Simulation summary

3C-SiC (F-43m), S on C's site, charge +1, 1 unpaired electron, no free-carrier scattering, 1e20 defects/cm³, 300 K, relaxation-time approximation
functional: r2SCAN + T-matrix and Boltzmann transport
remark: this method missed its lab check on dopants that give free carriers; the defect's scattering is probably a little low; leaves out scattering by the defect's spin or reorientation; may not be converged in the phonon mesh; sensitive to a small gap between the defect's levels
50% accumulation frequency of the lattice thermal conductivity: 3.4 THz
phonon mean free path at 50% cumulative thermal conductivity: 1200 nm

rutile GeO2 (P42/mnm), interstitial H, charge +1, no free-carrier scattering, 1e20 defects/cm³, 300 K, relaxation-time approximation
functional: r2SCAN + T-matrix and Boltzmann transport
remark: this method missed its lab check on dopants that give free carriers; the defect's scattering is probably a little low
50% accumulation frequency of the lattice thermal conductivity: 3.9 THz
phonon mean free path at 50% cumulative thermal conductivity: 72 nm

zinc-blende Ge$_{0.5}$Si$_{0.5}$ (F$\bar{4}$3m, cubic), N interstitial (N$_{\mathrm{i}}$), ordered host, 1×10²⁰ defects per cm³ in charge state +1, at 300 K, within the RTA, excluding free-carrier scattering
functional: PBEsol (partly with r2SCAN force constants) + T-matrix and Boltzmann transport
remark: the same calculation in r2SCAN missed its lab check on dopants that give free carriers; rough, as its electronic state depends on the k-points; the real, disordered material conducts heat much less well; rough, as an atom is too loosely held to be harmonic; the force constants are rough
50% accumulation frequency of the lattice thermal conductivity: 1.8 THz
phonon mean free path at 50% cumulative thermal conductivity: 160 nm

cubic diamond (carbon), Y on a lattice site (Y$_{\mathrm{C}}$), q = +1, defect density 1×10²⁰ cm⁻³, RTA at 300 K, without phonon-carrier scattering
functional: r2SCAN + T-matrix and Boltzmann transport
remark: this method missed its lab check on dopants that give free carriers; rough, as its electronic state depends on the k-points; rough, as a distortion around the defect is nearly unstable; its structure depends on the supercell's size
50% accumulation frequency of the lattice thermal conductivity: 11 THz
phonon mean free path at 50% cumulative thermal conductivity: 120 nm